Computed values

LiBiSi<sub>2</sub>O<sub>6</sub> (C2/c)
functional: DFT-r2SCAN
magnetization M: 0.00 Bohr magnetons per atom